{"compound": "isolated Si⁰–Ag⁰ atom pair", "system": "lowest electronic state found, head-on collision, by centre-of-mass energy", "method": "scalar-relativistic LDA", "remark": "not checked against measurements", "distance of closest approach at 1000 eV [angstrom]": 0.534, "distance of closest approach at 3000 eV [angstrom]": 0.3633}
{"compound": "clean Ru(0001)", "system": "HfCl4 adsorbed on a full inhibitor layer of butanethiol (bound by BuSH → C4H9S* + ½ H2; 5.7 per nm²), 1.57 nm² cell", "method": "r²SCAN+rVV10", "remark": "not checked against measurements", "ΔE_ads for the molecularly adsorbed state (negative = stable) [eV]": -0.38}
{"compound": "Si22C22O33H66 supercell representing low-k OSG (SiCOH) with one terminal methyl per Si", "system": "one triplet O2 molecule, at one cell's lowest site, centred 1.1 Å from the nearest atom of the undisturbed glass, closest contact O to H 2.60 Å", "method": "r²SCAN on r²SCAN+rVV10 geometries", "remark": "not checked against measurements; the glass is a bond-switching model; the search can miss sites where the gas takes an electron or reacts", "energy of solution from the gas phase (negative if energetically favourable) [eV]": -0.04}
{"compound": "TiSi2", "space_group": "Fddd", "system": "Ru on Si's site", "method": "PBEsol on r²SCAN geometries", "remark": "not checked against measurements", "Ru impurity formation energy, referenced to bulk Ru and bulk Si [eV]": 1.56}
{"compound": "gas-phase reaction Ge(MeCp)2 → Ge(MeCp) + MeCp", "method": "r²SCAN-D4//PBE0-D3(BJ)", "remark": "not checked against measurements", "bond dissociation enthalpy at 298 K [kJ/mol]": 243.4}
{"compound": "one Co adatom on freestanding perfect h-BN monolayer with the in-plane lattice expanded by 6% biaxially", "method": "rev-vdW-DF2 on r²SCAN+rVV10 geometries", "remark": "not checked against measurements; assumes that the spin changes freely", "energy barrier for passing through the monolayer from the landing site [eV]": 1.70}
{"compound": "reaction Ti(CH3CH(CH3)O)4(g) + 5/2 [AlH(CH3)2]2(g) → TiAl(s) + 4 Al(CH3CH(CH3)O)(CH3)2(g) + 3/2 H2(g) + 2 CH4(g)", "method": "ωB97M(2) with measured sublimation enthalpies and rev-vdW-DF2's formation energy of the solid", "remark": "the same calculation in ωB97M-V missed its lab check", "ΔH_rxn(298 K) [eV]": -0.11}
{"compound": "bare α-Al2O3(0001) slab", "system": "ordered monolayer of the phosphonic acid C11H25O4P (R-PO(OH)2 → RPO3H* + H*, R = 11-hydroxyundecyl, H* on a surface anion), 2.56 molecules per nm², 1 per cell", "method": "r²SCAN+rVV10 on rev-vdW-DF2 geometries", "remark": "not checked against measurements; protons moved, so the layer isn't quite the equation's product; includes a rearrangement of the surface", "grafting energy per molecule from the vapour onto the ungrafted surface (favourable when negative) [eV]": -5.42}
{"compound": "fluorinated β-Ga2O3 (010) surface with an F coverage of 11.6 nm⁻²", "system": "ligand transfer F* + BCl3 → Cl* + BFCl2, which hands Cl to a top Ga atom (originally bonded to 3 F and 2 O; already with 2 Cl in place of as many F), 1.37 nm² cell", "method": "r²SCAN+rVV10", "remark": "the surface is metastable, as it has a lower form", "zero-point energy contribution to the adsorption energy prior to reaction [eV]": 0.04}
{"compound": "non-crystalline SiO2 with 4.1 surface OH groups per square nanometer", "system": "reaction O-H* + Mo(C6H6)2 → O-Mo(C6H6)(C6H6·H)* at a full inhibitor layer of acetic acid (bound by AcOH + OH* → C2H3O2* + H2O; 3.4 per nm²), less one molecule per cell,, 1.45 nm² cell", "method": "r²SCAN+rVV10", "remark": "not checked against measurements; a structure isn't fully relaxed; an unconfirmed saddle; one patch of a glass that a learned potential made; the slab has a lower form", "transition-state energy relative to the separated reactants [eV]": 1.17, "ETS(inhibited) − ETS(uninhibited), each at its best site [eV]": 1.17}
{"compound": "a-In–Ga–Zn–O with cation ratio In:Ga:Zn = 3:1:2", "system": "O atom (bonded to 2 In and 1 Ga; 3.16 Å from the defect) at interstitial H (charge -1; as a hydroxyl; nearest metals Ga at 2.4 Å, In at 2.6 Å, In at 2.7 Å, Zn at 3.3 Å and In at 3.6 Å)", "method": "r2SCAN", "remark": "such values missed their lab check; a learned potential made the glass; it may ionize in a larger cell; metals trap two of the electrons, and in HSE06 such forms are almost never as stable as charge +1", "¹⁷O NMR quadrupolar coupling parameter C_Q [MHz]": 5.75, "EFG asymmetry parameter η": 0.65}
{"compound": "tetragonal HfO2", "space_group": "P42/nmc, no. 137", "system": "point defect Cr_Hf", "method": "r2SCAN", "remark": "this charge state isn't settled", "shortest Cr–O separation, defect charge -4 [angstrom]": 1.93, "magnitude of the Cr displacement from its lattice site for defect charge -4 [angstrom]": 0.92}
{"compound": "the reaction Ir(C2H4)2(acac)* → Ir(C2H4)(acac)* + C2H4* on Ir(111)", "system": "acac: acetylacetonate", "method": "r²SCAN+rVV10//rev-vdW-DF2", "remark": "the same calculation in rev-vdW-DF2 missed its lab check; it probably has a faster way to split; DFT didn't follow the whole path", "forward barrier Ea,fwd, referenced to the adsorbed reactant [eV]": 0.39, "transition-state energy relative to the gas-phase reactant [eV]": -2.67}
{"compound": "[Ta(HPO4)(OH)3(H2O)2]⁰(aq)", "system": "distorted octahedral, singlet, ligand bound by 1 phosphoryl O, protonated at phosphoryl O; ligand, in any protonation state: phosphate", "method": "B3LYP-D4/C-PCM with no outer waters", "highest harmonic frequency [cm⁻¹]": 3821}
{"compound": "amorphous InGaZnO4 of low density (5.53 g/cm³)", "system": "Ga atom (bonded to 4 O; 3.94 Å from the defect) at an O vacancy holding two H (charge 0; as two H on metals; the missing O was bonded to 4 In; nearest metals In at 2.1 Å, In at 2.3 Å, In at 2.3 Å, In at 2.5 Å and Zn at 3.5 Å)", "method": "HSE06 on r²SCAN geometries", "remark": "such values missed their lab check; a learned potential made the glass; the structure isn't a minimum in HSE06", "C_Q (e²qQ/h) of ⁷¹Ga [MHz]": -12.4}
{"compound": "orthorhombic MoN", "space_group": "Pnma, no. 62", "system": "Al in solid solution, rich limits set by the pure elements or spontaneous vacancies, ignoring other compounds", "method": "RPBE on r²SCAN geometries", "remark": "the same calculation in r2SCAN missed its lab check; the perfect host can distort, which makes this less sure; this route is in doubt", "activation energy for Mo-vacancy-mediated diffusion at equilibrium under Mo-rich conditions, referenced to the most stable site [eV]": 2.82, "N-rich equilibrium activation enthalpy of diffusion via V_Mo, with its most stable site as the zero of energy [eV]": 2.38}
{"compound": "interstitial H in amorphous In-Zn oxide (In:Zn = 5:1)", "method": "r²SCAN + transition-state theory", "remark": "a learned potential made the glass; the activation energy is too high, to judge by measurements", "sample-to-sample standard deviation of the diffusion activation energy, charge +1, 100–400 °C [eV]": 0.16}
{"compound": "cubic CoSi", "space_group": "P213, no. 198", "system": "free-standing (111) slab, 1.27 nm thick,, 20 atomic layers, unlike faces with the top one Co-terminated and cut 0.71 Å above the next Si layer, 300 K, current along [1-21]", "method": "PBEsol on rescaled r²SCAN geometries", "remark": "not checked against measurements; functionals differ widely on its moments", "ballistic conductance per unit width at E − EF = -0.2 eV [G₀/nm]": 3.61, "ballistic conductance per unit width at E − EF = -0.1 eV [G₀/nm]": 3.04, "ballistic conductance per unit width at E − EF = +0.1 eV [G₀/nm]": 2.55, "ballistic conductance per unit width at E − EF = +0.2 eV [G₀/nm]": 2.45}
{"compound": "clean RuAl(110) slab", "system": "Cl atom (in ClGe; bonded to Ge) of reacted GeCl4 (split into ClGe (on Ru) and 3 × Cl (on Al and Ru)), coverage 1.00 per nm²", "method": "r²SCAN+rVV10", "remark": "other products may be lower", "Cl–Ge bond length [angstrom]": 2.15, "height h above the top non-H atom of the adsorbate-free slab [angstrom]": 4.0}
{"compound": "Zr(NMe2)4 adsorbed on bare rutile TiO2(110)", "system": "coverage 0.87 per nm², intact", "method": "r²SCAN+rVV10", "remark": "not checked against measurements; partly dissociated, with a bond stretched by over 18%; the gap nearly closes, so it's sensitive to the cell and method; depends on the slab's thickness; at best metastable, as a reacted form is lower in r2SCAN+rVV10", "adsorbate binding energy Eb (more negative = stronger binding) [eV]": -2.86}
{"compound": "free-standing Hf0.5Zr0.5O2 slab (parent phase: polar orthorhombic Pca21, orientation: (111), cation layers: 3)", "system": "polar axis c, Hf and Zr in alternate planes, with 4 H2O taken up on each face per 45 Å² cell", "method": "one-shot HSE06 on r²SCAN+rVV10 orbitals and geometries", "remark": "not checked against measurements; some molecules are loosely bound and turn easily; sensitive to the arrangement of H; the k-mesh can miss a band edge", "ionization energy at the positive polar face [eV]": 6.05, "ionisation potential at the negatively polarised face [eV]": 8.42, "electron affinity χ of the positively poled surface [eV]": 0.76, "EA (negative polar face) [eV]": 3.13, "calculated bandgap (counting any surface states) [eV]": 5.29}
{"compound": "Σ85 (920)[001] symmetric tilt grain boundary in fcc Cu", "method": "RPBE", "remark": "the same calculation in r2SCAN missed its lab check", "specific grain boundary energy [J m-2]": 0.801}
{"compound": "clean W(110)", "system": "reaction BH3 → BH2* + H* (dissociative adsorption), 1.13 nm² cell", "method": "rev-vdW-DF2//r²SCAN+rVV10", "remark": "r2SCAN+rVV10 missed its lab check on barriers", "forward reaction barrier from the adsorbed state [eV]": 0.39, "transition-state energy relative to the separated reactants [eV]": -2.74, "barrier for the reverse reaction [eV]": 0.37}
{"compound": "[Bi(NH2OH)(H2O)7]³⁺ in aqueous solution", "system": "dodecahedral, singlet, ligand bound by 1 O on N, protonated at amine N; ligand, in any protonation state: hydroxylamine", "method": "B3LYP-D4/C-PCM with no outer waters", "O-H bond distance (most positive H) [angstrom]": 0.972, "ZPVE [kJ/mol]": 559.9, "CN_Bi": 8}
{"compound": "an adlayer of CHC on Mo(111)", "system": "1.2 nm² cell", "method": "optB88-vdW//rev-vdW-DF2", "remark": "the surface itself rearranges; at best metastable in rev-vdW-DF2; a forced packing, past saturation", "E_form per adsorbate (mean, 14.1 nm⁻², reference states CH4(g), H2(g)) [eV]": 3.05}
{"compound": "the reaction NH2NH* → NH2N* + H* on Mo/N-terminated β-Mo2N(001)", "method": "RPBE//rev-vdW-DF2", "forward barrier Ea,fwd, referenced to the adsorbed reactant [eV]": 1.34}
{"compound": "interstitial B at the Σ5 (210)[001] symmetric tilt grain boundary in CsCl-type NiAl", "system": "1.36 solute atoms per nm²", "method": "r²SCAN + Landauer transport", "remark": "this method missed its lab check on pure metals' clean boundaries; may not be converged", "excess specific resistance relative to the clean boundary [fΩ m²]": 0.001, "resistance–area product (RA) [fΩ m²]": 0.818, "mean reflection coefficient for electrons [%]": 45.4, "area-normalised Landauer conductance, G/A [×10¹⁵ S/m²]": 0.5551}
{"compound": "the reaction Si3H8* → SiH3SiH2SiH2* + H* on Ni-terminated δ-Ni2Si(100) (axes b < a < c)", "method": "harmonic transition-state theory on RPBE//rev-vdW-DF2", "remark": "the barrier may be too low, as DFT didn't follow the whole path; it probably has a faster way to split", "log10 of the fraction of gas-phase collisions with the surface that lead to reaction at 300 °C": 0.0}
{"compound": "ferroelectric LiNbO3", "system": "point defect P_O", "method": "r²SCAN with HSE06 band edges", "remark": "this method missed its lab check on levels", "ZPL energy for hole capture by the -1 charge state [eV]": 3.63, "Franck-Condon shift dFC for capture of a hole by a center of charge -1 [eV]": 1.12, "average phonon energy for hole capture in charge state -1 [meV]": 56, "Huang–Rhys factor (lower bound) for hole capture in the -1 charge state": 20.0, "crossing-point barrier for nonradiative multiphonon hole capture by the center in charge state -1 [eV]": 1.40, "spectral width of the emission at T = 300 K (h⁺ capture, initial q = -1) [eV]": 0.66}
{"compound": "the reaction SiFCH3* → SiCH3* + F* on Si-terminated TaSi2(10-12)", "method": "harmonic transition-state theory on r²SCAN+rVV10//rev-vdW-DF2", "remark": "the same calculation in rev-vdW-DF2 missed its lab check on barriers; the surface itself rearranges", "log₁₀ of the forward rate constant kf (s⁻¹) at 200 °C": 9.5, "log₁₀ of the forward rate constant kf (s⁻¹) at 300 °C": 10.0, "log₁₀ of the forward rate constant kf (s⁻¹) at 400 °C": 10.4, "log10 of the reverse rate constant in s⁻¹ at 300 °C, per site at unit coverages": 7.1}
{"compound": "interstitial H in amorphous In-Zn oxide (In:Zn = 1:5)", "system": "150-atom sample no. 1", "method": "HISS", "remark": "a learned potential made the glass; not checked against measurements", "charge transition level ε(+1/-1) below the CBM using the lowest-energy site of each charge state (-1 state restricted to the hydride) [eV]": -0.69, "Ec − E(+1/-1), lowest-energy site for each charge state [eV]": -0.40}
{"compound": "heavily arsenic-doped Si3Ge (P-4m2) with 12.5% germanium-site substitution (1.5×10²¹ cm⁻³)", "system": "ordered alloy, periodic array of neutral dopants, at the undoped r2SCAN lattice, no spin-orbit coupling", "method": "LAK on r²SCAN geometries", "remark": "not checked against measurements", "penetration of the Fermi level into the rigid conduction band of the undoped host filled with as many electrons [eV]": 0.499, "DOS(EF) of the pristine host under equivalent rigid-band electron doping [per eV per cm³]": 7.3e+21}